1. Mo5SiP4 [P-6m2], spin-orbit: if heavy: DFT-r2SCAN r2SCAN electron-phonon resistivity at 300 K in the lowest-resistivity direction, including any SOC correction 12.70 uOhm cm, resistivity anisotropy ρ_max/ρ_min (r2SCAN, with any spin-orbit correction) 1.43, phonon-limited resistivity at 77 K from the Ziman formula (r2SCAN, including any spin-orbit correction) 1.44 uOhm cm, phonon-limited TCR at 300 K (r2SCAN, including any SOC correction) 0.409 % per K, τ_Drude (300 K, r2SCAN, SOC-corrected where applicable) 12.7 fs, plasma frequency ω_p (r²SCAN, with any spin-orbit correction) 4.93 eV
2. Sc4As3Se [Pm-3m], spin-orbit: if heavy: DFT-r2SCAN r2SCAN electron-phonon resistivity at 300 K in the lowest-resistivity direction, including any SOC correction 18.18 uOhm cm, resistivity anisotropy ρ_max/ρ_min (r2SCAN, with any spin-orbit correction) 1.00, phonon-limited electrical resistivity at 77 K from the Ziman formula 1.84 uOhm cm, phonon-limited TCR at 300 K (r2SCAN, including any SOC correction) 0.386 % per K, τ_Drude (300 K, r2SCAN, SOC-corrected where applicable) 19.8 fs, plasma frequency ω_p (r²SCAN, with any spin-orbit correction) 3.69 eV
3. Pd2Ag2Zn [I4/mmm], spin-orbit: if heavy: DFT-r2SCAN r2SCAN electron-phonon resistivity at 300 K in the lowest-resistivity direction, including any SOC correction 2.66 uOhm cm, resistivity anisotropy ρ_max/ρ_min (r2SCAN, with any spin-orbit correction) 1.02, phonon-limited resistivity at 77 K from the Ziman formula (r2SCAN, including any spin-orbit correction) 0.49 uOhm cm, phonon-limited TCR at 300 K (r2SCAN, including any SOC correction) 0.352 % per K, Drude transport lifetime τ_tr at T = 300 K 37.7 fs, Drude plasma frequency calculated with r2SCAN 6.93 eV
4. V2C [Pnma], spin-orbit: if heavy: DFT-r2SCAN r2SCAN electron-phonon resistivity at 300 K in the lowest-resistivity direction, including any SOC correction 38.54 uOhm cm, resistivity anisotropy ρ_max/ρ_min (r2SCAN, with any spin-orbit correction) 1.13, phonon-limited resistivity at 77 K from the Ziman formula (r2SCAN, including any spin-orbit correction) 2.92 uOhm cm, temperature coefficient of resistivity (TCR) due to electron-phonon scattering at 300 K 0.439 % per K, τ_Drude (300 K, r2SCAN, SOC-corrected where applicable) 29.9 fs, plasma frequency ω_p (r²SCAN, with any spin-orbit correction) 2.01 eV
5. Sr7YO8 [Fm-3m], spin-orbit: if heavy: DFT-r2SCAN r2SCAN electron-phonon resistivity at 300 K in the lowest-resistivity direction, including any SOC correction 34.16 uOhm cm, resistivity anisotropy ρ_max/ρ_min (r2SCAN, with any spin-orbit correction) 1.00, phonon-limited resistivity at 77 K from the Ziman formula (r2SCAN, including any spin-orbit correction) 2.85 uOhm cm, temperature coefficient of resistivity (TCR) due to electron-phonon scattering at 300 K 0.413 % per K, τ_Drude (300 K, r2SCAN, SOC-corrected where applicable) 16.8 fs, plasma frequency ω_p (r²SCAN, with any spin-orbit correction) 2.92 eV
6. KCaCu2H6 [Fm-3m], spin-orbit: if heavy: DFT-r2SCAN r2SCAN electron-phonon resistivity at 300 K in the lowest-resistivity direction, including any SOC correction 17.73 uOhm cm, resistivity anisotropy ρ_max/ρ_min (r2SCAN, with any spin-orbit correction) 1.00, phonon-limited resistivity at 77 K from the Ziman formula (r2SCAN, including any spin-orbit correction) 0.94 uOhm cm, temperature coefficient of resistivity (TCR) due to electron-phonon scattering at 300 K 0.629 % per K, τ_Drude (300 K, r2SCAN, SOC-corrected where applicable) 12.9 fs, plasma frequency ω_p (r²SCAN, with any spin-orbit correction) 4.62 eV
7. LaCuZn12 [Fm-3c], spin-orbit: if heavy: DFT-r2SCAN r2SCAN electron-phonon resistivity at 300 K in the lowest-resistivity direction, including any SOC correction 14.72 uOhm cm, resistivity anisotropy ρ_max/ρ_min (r2SCAN, with any spin-orbit correction) 1.00, phonon-limited electrical resistivity at 77 K from the Ziman formula 2.50 uOhm cm, phonon-limited TCR at 300 K (r2SCAN, including any SOC correction) 0.356 % per K, τ_Drude (300 K, r2SCAN, SOC-corrected where applicable) 26.9 fs, plasma frequency ω_p (r²SCAN, with any spin-orbit correction) 3.52 eV
8. Sc4GaO [Cmcm]: DFT-r2SCAN r2SCAN electron-phonon resistivity at 300 K in the lowest-resistivity direction, including any SOC correction 78.21 uOhm cm
9. NiCu3Zn2 [P4/mmm], spin-orbit: if heavy: DFT-r2SCAN r2SCAN electron-phonon resistivity at 300 K in the lowest-resistivity direction, including any SOC correction 2.84 uOhm cm, resistivity anisotropy ρ_max/ρ_min (r2SCAN, with any spin-orbit correction) 1.37, phonon-limited resistivity at 77 K from the Ziman formula (r2SCAN, including any spin-orbit correction) 0.53 uOhm cm, phonon-limited TCR at 300 K (r2SCAN, including any SOC correction) 0.362 % per K, τ_Drude (300 K, r2SCAN, SOC-corrected where applicable) 25.3 fs, plasma frequency ω_p (r²SCAN, with any spin-orbit correction) 7.48 eV
10. BaZn13 [Fm-3c]: DFT-r2SCAN r2SCAN electron-phonon resistivity at 300 K in the lowest-resistivity direction, including any SOC correction 20.43 uOhm cm
11. Ca3MgPd2Ag [Cmcm], spin-orbit: if heavy: DFT-r2SCAN r2SCAN electron-phonon resistivity at 300 K in the lowest-resistivity direction, including any SOC correction 11.82 uOhm cm, resistivity anisotropy ρ_max/ρ_min (r2SCAN, with any spin-orbit correction) 1.73, phonon-limited resistivity at 77 K from the Ziman formula (r2SCAN, including any spin-orbit correction) 2.91 uOhm cm, phonon-limited TCR at 300 K (r2SCAN, including any SOC correction) 0.352 % per K, Drude transport lifetime τ_tr at T = 300 K 19.9 fs, Drude plasma frequency calculated with r2SCAN 3.99 eV
12. Ti2B2C [P6_3/mmc], spin-orbit: if heavy: DFT-r2SCAN r2SCAN electron-phonon resistivity at 300 K in the lowest-resistivity direction, including any SOC correction 7.45 uOhm cm, resistivity anisotropy ρ_max/ρ_min (r2SCAN, with any spin-orbit correction) 1.33, phonon-limited resistivity at 77 K from the Ziman formula (r2SCAN, including any spin-orbit correction) 0.24 uOhm cm, phonon-limited TCR at 300 K (r2SCAN, including any SOC correction) 0.554 % per K, τ_Drude (300 K, r2SCAN, SOC-corrected where applicable) 49.7 fs, plasma frequency ω_p (r²SCAN, with any spin-orbit correction) 3.32 eV
13. Sc7B8O3 [P-6m2]: DFT-r2SCAN r2SCAN electron-phonon resistivity at 300 K in the lowest-resistivity direction, including any SOC correction 18.36 uOhm cm
14. Li2Ca2Cu3Zn12 [R-3m], spin-orbit: if heavy: DFT-r2SCAN r2SCAN electron-phonon resistivity at 300 K in the lowest-resistivity direction, including any SOC correction 12.42 uOhm cm, resistivity anisotropy ρ_max/ρ_min (r2SCAN, with any spin-orbit correction) 1.46, phonon-limited resistivity at 77 K from the Ziman formula (r2SCAN, including any spin-orbit correction) 2.60 uOhm cm, phonon-limited TCR at 300 K (r2SCAN, including any SOC correction) 0.360 % per K, τ_Drude (300 K, r2SCAN, SOC-corrected where applicable) 10.8 fs, plasma frequency ω_p (r²SCAN, with any spin-orbit correction) 5.36 eV
15. MgTi2N3 [C2/m], spin-orbit: if heavy: DFT-r2SCAN r2SCAN electron-phonon resistivity at 300 K in the lowest-resistivity direction, including any SOC correction 29.03 uOhm cm, resistivity anisotropy ρ_max/ρ_min (r2SCAN, with any spin-orbit correction) 1.16, phonon-limited resistivity at 77 K from the Ziman formula (r2SCAN, including any spin-orbit correction) 2.18 uOhm cm, temperature coefficient of resistivity (TCR) due to electron-phonon scattering at 300 K 0.465 % per K, τ_Drude (300 K, r2SCAN, SOC-corrected where applicable) 8.4 fs, plasma frequency ω_p (r²SCAN, with any spin-orbit correction) 4.30 eV
16. RuRh3In4 [P4/mmm], spin-orbit: if heavy: DFT-r2SCAN r2SCAN electron-phonon resistivity at 300 K in the lowest-resistivity direction, including any SOC correction 3.85 uOhm cm, resistivity anisotropy ρ_max/ρ_min (r2SCAN, with any spin-orbit correction) 1.04, phonon-limited resistivity at 77 K from the Ziman formula (r2SCAN, including any spin-orbit correction) 0.65 uOhm cm, phonon-limited TCR at 300 K (r2SCAN, including any SOC correction) 0.357 % per K, Drude transport lifetime τ_tr at T = 300 K 64.2 fs, Drude plasma frequency calculated with r2SCAN 4.40 eV
17. TiNbC2 [R-3m], spin-orbit: if heavy: DFT-r2SCAN r2SCAN electron-phonon resistivity at 300 K in the lowest-resistivity direction, including any SOC correction 18.11 uOhm cm, resistivity anisotropy ρ_max/ρ_min (r2SCAN, with any spin-orbit correction) 1.06, phonon-limited resistivity at 77 K from the Ziman formula (r2SCAN, including any spin-orbit correction) 1.41 uOhm cm, temperature coefficient of resistivity (TCR) due to electron-phonon scattering at 300 K 0.465 % per K, τ_Drude (300 K, r2SCAN, SOC-corrected where applicable) 7.4 fs, plasma frequency ω_p (r²SCAN, with any spin-orbit correction) 5.92 eV
18. Mg3Al13O2 [P-3m1]: DFT-r2SCAN r2SCAN electron-phonon resistivity at 300 K in the lowest-resistivity direction, including any SOC correction 5.19 uOhm cm
19. BaAg4Cd [P-6m2], spin-orbit: if heavy: DFT-r2SCAN r2SCAN electron-phonon resistivity at 300 K in the lowest-resistivity direction, including any SOC correction 7.67 uOhm cm, resistivity anisotropy ρ_max/ρ_min (r2SCAN, with any spin-orbit correction) 3.12, phonon-limited resistivity at 77 K from the Ziman formula (r2SCAN, including any spin-orbit correction) 3.17 uOhm cm, phonon-limited TCR at 300 K (r2SCAN, including any SOC correction) 0.340 % per K, τ_Drude (300 K, r2SCAN, SOC-corrected where applicable) 11.2 fs, plasma frequency ω_p (r²SCAN, with any spin-orbit correction) 5.57 eV
20. Ni3Ge4 [C2/m]: DFT-r2SCAN r2SCAN electron-phonon resistivity at 300 K in the lowest-resistivity direction, including any SOC correction 15.98 uOhm cm
21. Ti2NiSi2 [C2/m]: DFT-r2SCAN r2SCAN electron-phonon resistivity at 300 K in the lowest-resistivity direction, including any SOC correction 70.43 uOhm cm
22. Ti3BeB5 [Amm2], spin-orbit: if heavy: DFT-r2SCAN r2SCAN electron-phonon resistivity at 300 K in the lowest-resistivity direction, including any SOC correction 8.17 uOhm cm, resistivity anisotropy ρ_max/ρ_min (r2SCAN, with any spin-orbit correction) 1.35, phonon-limited resistivity at 77 K from the Ziman formula (r2SCAN, including any spin-orbit correction) 0.28 uOhm cm, temperature coefficient of resistivity (TCR) due to electron-phonon scattering at 300 K 0.530 % per K, τ_Drude (300 K, r2SCAN, SOC-corrected where applicable) 26.4 fs, plasma frequency ω_p (r²SCAN, with any spin-orbit correction) 4.49 eV
23. ScVC2 [P6_3/mmc], spin-orbit: if heavy: DFT-r2SCAN r2SCAN electron-phonon resistivity at 300 K in the lowest-resistivity direction, including any SOC correction 10.30 uOhm cm, resistivity anisotropy ρ_max/ρ_min (r2SCAN, with any spin-orbit correction) 1.88, phonon-limited resistivity at 77 K from the Ziman formula (r2SCAN, including any spin-orbit correction) 0.42 uOhm cm, temperature coefficient of resistivity (TCR) due to electron-phonon scattering at 300 K 0.531 % per K, τ_Drude (300 K, r2SCAN, SOC-corrected where applicable) 19.9 fs, plasma frequency ω_p (r²SCAN, with any spin-orbit correction) 4.49 eV
24. Nb2AlSiAs2 [P-4m2], spin-orbit: if heavy: DFT-r2SCAN r2SCAN electron-phonon resistivity at 300 K in the lowest-resistivity direction, including any SOC correction 25.99 uOhm cm, resistivity anisotropy ρ_max/ρ_min (r2SCAN, with any spin-orbit correction) 1.92, phonon-limited resistivity at 77 K from the Ziman formula (r2SCAN, including any spin-orbit correction) 3.85 uOhm cm, phonon-limited TCR at 300 K (r2SCAN, including any SOC correction) 0.380 % per K, τ_Drude (300 K, r2SCAN, SOC-corrected where applicable) 12.9 fs, plasma frequency ω_p (r²SCAN, with any spin-orbit correction) 3.51 eV